Computed values

Task: estimate the hybrid DFT (HSE06) result for Fe on Ga's site next to Sc on Ga's site in wurtzite GaN (P63mc) (charge 0, spin 5/2, about C1 symmetry, nucleus: Ga with 4 N at 1.93 to 1.96 Å, 3.21 Å from the atom with the most spin).
Answer: ⁶⁹Ga nuclear quadrupole coupling eQV_zz/h -4.21 MHz, η_Q 0.48, ∫(ρ↑ − ρ↓) dV over the atom's Voronoi cell 0.011 electrons, PAW-sphere s spin population of the atom 0.002 electrons, net p-electron spin within the atom's projector augmented-wave sphere 0.005 electrons and integrated d spin density inside the atomic PAW sphere 0.004 electrons